Calculated properties

With PBEsol on r²SCAN+rVV10 geometries, we obtain for the 6-cation-layer free-standing (100) slab of C2/m θ-Al₂O₃ (hkl for a 11.8 × 2.9 × 5.6 Å cell, 2×1 in-plane cell, +3 HF per face per 33 Å²) (remark: not checked against measurements; some molecules are loosely bound and turn easily; sensitive to the arrangement of H) a magnitude of the difference between its faces' vacuum levels of 0.00 eV.
Calculations on the ligand transfer F* + AlCl(CH3)2 → CH3* + AlFCl(CH3), which hands CH3 to a top Hf atom (originally bonded to 5 F and 3 O; already with 1 CH3 in place of as many F) on fluorinated monoclinic HfO2(-111), with 18.3 F per nm² (1.31 nm² cell) with rev-vdW-DF2//r²SCAN+rVV10 (remark: not checked against measurements; a surface atom is also pulled from its site; the product has a lower form; the starting surface has a lower form; the surface is metastable, as it has a lower form) yield a reaction energy (from the separated reactants to the separated products) of 0.87 eV and a desorption energy of the gaseous product of 1.90 eV.
With PBE0-D3(BJ)//ωB97X-D3(BJ), we obtain for Sb(SiH₃)₂(g) dissociating to Sb(SiH₃)(g) and SiH₃(g) (remark: not checked against measurements) a bond dissociation energy at 0 K of 2.37 eV.
Calculations on the dissociative attachment process e + GeFCl₃ → Cl⁻ + GeFCl₂ in the gas phase with r²SCAN-D4//ωB97X-D3(BJ) (remark: not checked against measurements) yield a thermochemical threshold energy at 0 K of 0.20 eV.
With r²SCAN-D4//ωB97X-D3(BJ), we obtain for the gas-phase dipolar dissociation e⁻ + B(OH₂) → H₂O⁺ + B⁻ + e⁻ (remark: not checked against measurements; the neutral has a lower form) a thermochemical threshold energy at 0 K of 12.16 eV.
Calculations on [Fe(NH₃)₆]³⁺ in aqueous solution (octahedral, S = 1/2) with ωB97M-V/SMD//B3LYP-D4 with no outer waters yield a Wiberg bond order from Fe to ammonia of 0.39.
With HSE06 on r²SCAN+rVV10 geometries, we obtain for wurtzite AlN with 8.33% Zn and 4.17% V on the cation sublattice (zero external stress, single Al₄₂Zn₄V₂N₄₈ SQS cell, concerted ferroelectric switching via layered hexagonal geometry) a calculated band gap (at the transition state) of 1.52 eV.
Calculations on a slab of Pca2_1 Hf₀.₅Zr₀.₅O₂(111) in contact on both sides with the V face of short-circuited VN(111) electrodes (6-cation-layer ordered-alloy film, NaCl-type VN coherently strained to it, single domain, atomically abrupt interfaces, cubic fluorite as the polarization reference) with spin-polarized r²SCAN+rVV10 on geometries relaxed without spin (remark: the same calculation in r2SCAN+rVV10 missed its lab check; the electrode is strained by up to 6.9%; an electrode reconstructed; includes any change in the interface's bonding) yield a change in the electron barrier on polarization switching (pointing away from the electrode minus toward it) of 0.06 eV.
Calculations on the B-B pair (B_C–B_C) in 4H-silicon carbide (ground-state configuration in each charge state) with DD-r²SCAN (remark: not checked against measurements) yield a relaxation volume (charge 0) of 8.8 Å³, a slope of the formation energy with tensile biaxial strain in the (001) plane (charge 0) of -124 meV/%, a slope of the formation energy with tensile strain under uniaxial stress along [100] (charge 0, minimum over orientations) of -136 meV/% and a slope of the formation energy with tensile strain under uniaxial stress along [100] (charge 0, maximum over orientations) of 124 meV/%.
Calculations on the He + Bi system (two neutral atoms in free space) (lowest-energy state found, zero impact parameter, as a function of c.m. collision energy) with scalar-relativistic r²SCAN (remark: not checked against measurements) yield a distance of closest approach (at 300 eV) of 0.500 Å, a distance of closest approach (at 1000 eV) of 0.3156 Å and a distance of closest approach (at 3000 eV) of 0.1904 Å.
With RPBE//r²SCAN+rVV10, we obtain for the reaction Sn (adatom) + Ge (top layer) → Sn (top layer) + Ge (adatom) (incorporation of an adatom) on clean germanium (001) surface with a 2×1 reconstruction (A = 2.56 nm² per surface cell) (remark: not checked against measurements) an incorporation energy (negative if favourable) of 0.13 eV.
With r²SCAN+rVV10, we obtain for Ce_Al at the 180° (101̄0) domain wall in wurtzite AlN (IDB* (zigzag) domain wall, total defect charge q = +1, one per 93 Å² of wall area) (remark: not checked against measurements; uncorrected for its images' field, which can attract the wall) a binding energy to the wall (positive if they attract) of 0.068 eV and a size of its energy difference between the two domains of 0.000 eV.
Calculations on a gain peak (mostly the Si-H stretch of SiH bonded to three Si) in the infrared difference spectrum (after less before, reacting groups only, field normal to the surface, 20 cm-1 line width) of the step SiHCl3(g) → SiHCl2* + Cl* (at two bonded surface atoms (bare Si and bare Si)) on otherwise H-saturated Si(110) surface (in-plane cell area of 1.3 nm²) with r²SCAN+rVV10 (remark: the product may have lower forms) yield a harmonic wavenumber of 2180 cm-1.
With ωB97M-V/SMD//B3LYP-D4 with 12 explicit outer waters, we obtain for the aqueous equilibrium [Ce(H2O)8]³⁺ + C5H7O2⁻ ⇌ [Ce(C5H7O2)(H2O)6]²⁺ + 2 H2O (ligand, in any protonation state: acetylacetonate) (remark: this method missed its lab check; the method's mean absolute error on like measurements is 1.8 log units) a log10 of the binding constant at 25 °C of 7.3 and a standard Gibbs energy of reaction at 25 °C of -41.9 kJ/mol.
With scalar-relativistic MP2, we obtain for the O + P system (two neutral atoms in free space) (lowest-energy state found, zero impact parameter, as a function of c.m. collision energy) (remark: not checked against measurements) a distance of closest approach (at 1 eV) of 1.140 Å, a distance of closest approach (at 3 eV) of 1.110 Å, a distance of closest approach (at 10 eV) of 1.036 Å, a distance of closest approach (at 30 eV) of 0.917 Å, a distance of closest approach (at 100 eV) of 0.737 Å and a distance of closest approach (at 300 eV) of 0.513 Å.
With DD-RSH-CAM, we obtain for N on the Ge site (N_Ge) in zinc-blende GeSi (remark: this method missed its lab check) a lowest stable charge of -1 e.
Calculations on Pb-substituted rutile TiO₂ with interstitial hydrogen (8-f.u. supercell, 1 Pb_Ti, 2 H_i) (lowest-energy config. found, stress = 0, SG Cm, ideal rutile axes, a ≤ b) with PBEsol on r²SCAN+rVV10 geometries (remark: not checked against measurements) yield a mean Born effective charge of O along a of -2.58 e, a mean Born effective charge of O along b of -2.75 e, a mean Born effective charge of O along c of -3.01 e, a mean Born effective charge of H along a of 0.62 e, a mean Born effective charge of H along b of 0.46 e and a mean Born effective charge of H along c of 0.34 e.
With r²SCAN+rVV10, we obtain for an F atom (bonded to Cl; accepting an H bond from N; one of 3 alike) of intact adsorbed ClF3 on (0001) surface of β-Si₃N₄ with NH₂ and NH coverages of 6.0 and 6.0 nm⁻² (surface concentration Γ = 0.67 nm⁻²) (remark: at best metastable, as a reacted form is lower) a bond length F-Cl of 1.84 Å, a hydrogen-bond length from H to its acceptor (accepted from N) of 2.19 Å and a height above the adsorbate-free surface's top heavy atom of 1.6 Å.
Calculations on an oxygen divacancy (v_O–v_O) in wurtzite zinc oxide (space group P6₃mc) (spin-polarized, total moment 1 μB at charge state +3 and 0 μB at charge state +2) with HISS (remark: one charge is never the lowest (negative U); the pair isn't bound at some charges) yield a mass-weighted displacement ΔQ between the charge states (+3/+2) of 6.07 amu^½ Å and a largest displacement of an atom between the charge states (+3/+2) of 0.45 Å.
Calculations on a missing As atom (v_As) in cubic gallium arsenide (charge 0, spin 1/2, about Cs symmetry, nucleus: As with 4 Ga at 2.44 to 2.51 Å, 5.99 Å from the atom with the most spin, mean of 2 alike) with PBEsol on HSE06 geometries (remark: this charge is never the stable one) yield a quadrupole coupling eQVzz/h of ⁷⁵As of -22.7 MHz and a net spin on the atom (in its Voronoi cell) of 0.024 electrons.
With B2GP-PLYP-D3(BJ)//ωB97X-D3(BJ), we obtain for the gas-phase dissociative electron attachment e⁻ + MoOS → MoO + S⁻ (remark: not checked against measurements) a thermochemical threshold energy at 0 K of 3.00 eV.
With HSE, we obtain for the V_O+H complex in a-InZnO with In:Zn = 2:1 (average, 5 sites, each with 3 In + 1 Zn around it) (remark: a learned potential made the glass; not checked against measurements; the RPA puts such levels lower in energy; leaves out sites that trap nothing; some of its traps are shallow in r2SCAN, and may ionise in a larger cell) a transition level below conduction band (+1/-1) of -1.21 eV and a transition level below conduction band (+1/-1, after any downhill hop at each charge) of -1.25 eV.
With HSE06 on r²SCAN geometries (VASP), we obtain for Cd_Ga at the (110) APB in gallium phosphide (space group F4̄3m) (translated along the interface relative to the ideal geometry, total charge -1) (remark: not checked against measurements; the reference site may not be converged) a segregation energy (on the site nearest the fault plane, negative if bound) of 0.264 eV and a segregation energy (on the lowest site near the fault, negative if bound) of -0.163 eV.
Calculations on the step in which adsorbed CHCHCHCCHO and adsorbed O react to give adsorbed CCHCHCCHO and adsorbed OH on Ir(111) with harmonic transition-state theory on RPBE//rev-vdW-DF2 yield a log10 of the forward rate constant in s⁻¹ (200 °C, per site at unit coverages) of -1.0, a log10 of the forward rate constant in s⁻¹ (300 °C, per site at unit coverages) of 1.5, a log10 of the forward rate constant in s⁻¹ (400 °C, per site at unit coverages) of 3.3 and a log10 of the backward rate constant in s⁻¹ (300 °C, per site at unit coverages) of 3.3.
Calculations on oxygen vacancy in amorphous mixed Ga–Zn oxide, metal ratio Ga:Zn = 5:1 with DD-PBE0 (remark: a learned potential made the glass; not checked against measurements) yield a standard deviation over sites of the transition level (+2/0) of 0.31 eV, a standard deviation over sites of the transition level (+2/0, after any downhill hop at each charge) of 0.31 eV and a standard deviation over sites of the transition level (+2/0, with both charges kept at one site) of 0.30 eV.
Calculations on the gas-phase reaction BiH2(iBu) → BiH + isobutane with ωB97M(2)//PBE0-D3(BJ) (remark: not checked against measurements; the products need a change of spin) yield an activation enthalpy at 298 K (one step) of 144.2 kJ/mol.
Calculations on the I + Pt system (two neutral atoms in free space) (spin treatment: unrestricted, state: lowest found) with scalar-relativistic r²SCAN yield an expectation value of S² (0.4 Å apart) of 0.77, an expectation value of S² (0.45 Å apart) of 0.76, an expectation value of S² (0.5 Å apart) of 0.76, an expectation value of S² (0.6 Å apart) of 3.76, an expectation value of S² (0.7 Å apart) of 0.76 and an expectation value of S² (0.8 Å apart) of 0.75.
Calculations on the Σ3 (111) twin boundary in B20 CoSi with r²SCAN (remark: r2SCAN probably overstates its magnetism) yield a radius of the largest interstitial hole, to the nearest nucleus of 2.01 Å.
Calculations on the reaction Si-C + NH3 → Si-NH2 + H-C of one molecule with one Si-C bond in amorphous silicon oxycarbide with 9% C and no H (modelled as Si42C10O64) (at one 1.96 Å bond picked for a low product, with the attacked Si bonded to 3 O and 1 C, and the leaving C to 4 Si at angles of 105°, 106° and 127° to the bond) with PBE0-D3(BJ) on r²SCAN+rVV10 geometries (remark: the glass is a bond-switching model) yield a calculated gap of the cell at Γ (before the molecule comes) of 6.71 eV, a calculated gap of the cell at Γ (with the molecule beside it, before it reacts) of 6.69 eV and a calculated gap of the cell at Γ (in the product) of 6.55 eV.
With HSE, we obtain for Mo on the Li site (Mo_Li) in ferroelectric lithium niobate a distance from the Mo atom to its nearest neighbour, O (charge +5) of 1.81 Å, a displacement of the Mo atom from the lattice site (charge +5) of 0.09 Å, a distance from the Mo atom to its nearest neighbour, O (charge +4) of 1.80 Å, a displacement of the Mo atom from the lattice site (charge +4) of 0.12 Å, a distance from the Mo atom to its nearest neighbour, O (charge +3) of 1.94 Å and a displacement of the Mo atom from the lattice site (charge +3) of 0.14 Å.
With r²SCAN-D4//ωB97X-D3(BJ), we obtain for the gas-phase dissociative ionization e⁻ + tBuCOOH → (CH3)3CCO2⁺ (as loosely held pieces) + H + 2 e⁻ (parent molecule: pivalic acid) a thermochemical threshold energy at 0 K of 10.03 eV.
With harmonic transition-state theory on RPBE//rev-vdW-DF2, we obtain for the reaction SiH2OCH3* → SiHOCH3* + H* on Si-terminated TaSi2(10-12) (remark: the surface itself rearranges) a log10 of the forward rate constant in s⁻¹ (200 °C) of 9.8, a log10 of the forward rate constant in s⁻¹ (300 °C) of 10.4, a log10 of the forward rate constant in s⁻¹ (400 °C) of 10.9 and a log10 of the backward rate constant in s⁻¹ (300 °C, per site at unit coverages) of 8.0.